First-principles data

formula & symmetry & method & result \\
\hline
La$_2$YRh$_4$Sb$_3$ & P-4m2, no. 115 & DFT (r2SCAN) & resistivity–mean free path product along the worst axis 33.6 ×10⁻¹⁶ Ω m²; spin polarisation of the current 9 % \\
Ca$_3$IrC$_4$ & C2/m, no. 12 & DFT (r2SCAN) & resistivity–mean free path product along the worst axis 117 ×10⁻¹⁶ Ω m² \\
MnPd$_2$Au$_6$ & C2/m, no. 12 & DFT (r2SCAN) & resistivity–mean free path product along the worst axis 17.5 ×10⁻¹⁶ Ω m² \\
V2Ru & I4/mmm & DFT (r2SCAN) & resistivity–mean free path product along the worst axis 9.47 ×10⁻¹⁶ Ω m² \\
CoNi15Zn4 & P4/mmm & DFT (r2SCAN) & resistivity–mean free path product along the worst axis 15.7 ×10⁻¹⁶ Ω m²; spin polarisation of the current 52 % \\
KRu2P2 & I4/mmm & DFT (r2SCAN) & resistivity–mean free path product along the worst axis 38.0 ×10⁻¹⁶ Ω m² \\
Ti$_3$Co & Cmcm, no. 63 & DFT (r2SCAN) & resistivity–mean free path product along the worst axis 65.1 ×10⁻¹⁶ Ω m² \\
Ca$_5$Rh$_{12}$Ga$_7$ & R-3m, no. 166 & DFT (r2SCAN) & resistivity–mean free path product along the worst axis 23.7 ×10⁻¹⁶ Ω m² \\
Hf2Co3Si5 & Cmc21 & DFT (r2SCAN) & resistivity–mean free path product along the worst axis 115 ×10⁻¹⁶ Ω m² \\
Sr2Ga3Al5 & Ibam & DFT (r2SCAN) & resistivity–mean free path product along the worst axis 68.1 ×10⁻¹⁶ Ω m² \\
La2Pd4Zn5 & Fmmm & DFT (r2SCAN) & resistivity–mean free path product along the worst axis 25.8 ×10⁻¹⁶ Ω m² \\
PdPtSe$_4$ & P2/m, no. 10 & r2SCAN+rVV10 & resistivity–mean free path product along the worst axis 33.8 ×10⁻¹⁶ Ω m² \\
InBi$_2$ & I4/mmm, no. 139 & r2SCAN+rVV10 & resistivity–mean free path product along the worst axis 36.1 ×10⁻¹⁶ Ω m² \\
LaCu$_6$Zn$_6$ & Immm, no. 71 & DFT (r2SCAN) & resistivity–mean free path product along the worst axis 15.6 ×10⁻¹⁶ Ω m² \\
Ni$_2$TaGa & P6$_3$/mmc, no. 194 & DFT (r2SCAN) & resistivity–mean free path product along the worst axis 27.8 ×10⁻¹⁶ Ω m²; spin polarisation of the current 16 % \\
Rh$_2$PdPt & P4mm, no. 99 & DFT (r2SCAN) & resistivity–mean free path product along the worst axis 6.61 ×10⁻¹⁶ Ω m² \\